First-principles data

r²SCAN run on ZnHg3Se4 [I-42m] finished: lowest optical-branch frequency at the BZ center (negative for an imaginary mode) = 19.91 cm⁻¹, directionally averaged lattice thermal conductivity κ_L at 300 K = 0.635 W/(m K), in-plane (⊥ c) lattice thermal conductivity at 300 K = 0.668 W/(m K), c-axis κ_lat at 300 K = 0.569 W/(m K), directionally averaged lattice thermal conductivity at 300 K without isotope scattering = 0.635 W/(m K)
r²SCAN run on CsKCd2AsP [C2/m] finished: CBM effective mass = 0.05 m0
GGA-PBEsol run on LaYZnGa [Imm2] finished: volume per atom = 23.8 Å³/atom
optB88-vdW run on Pb2Cd2S3Te [Pm] finished: volume per atom = 30.4 Å³/atom
HSE run on Ca5MgSe6 [Cm] (remark: doubtful: it includes the strain energy of another functional's geometry) finished: formation energy referenced to the F-43m phases of MgSe and CaSe = 12.77 meV per atom
MS-B86bl run on ZrAgGa [Amm2] finished: formation enthalpy = -0.43 eV/atom
DFT-LDA run on BiGaSeTe2 [R-3m] finished: volume per atom = 27.7 Å³/atom
GGA-PBEsol run on LiScIrAs [F-43m] finished: formation enthalpy = -0.76 eV/atom
GGA-PBEsol run on KYIn2I3Cl3 [P1] finished: one-third of the trace of the high-frequency dielectric tensor = 4.299, mean long-wavelength refractive index = 2.073
r²SCAN run on Pt5Ga [P-62m] finished: crystal density = 19.09 g cm⁻³, average distance from each atom to its closest neighbor = 2.764 angstrom, lattice parameter a = 4.792 angstrom, lattice constant c = 4.571 angstrom, ⟨d⟩ from the Ga site to its 12 NNs = 2.780 angstrom
PET-OMAD-S (machine-learned potential) run on Mg2Ta2O7 [C2/m] (remark: without LO-TO splitting) finished: maximum zone-center phonon frequency (no LO-TO splitting) = 945 cm⁻¹
AM05 run on ScGaN2 [R-3m] finished: calculated minimum direct band gap = 2.847 eV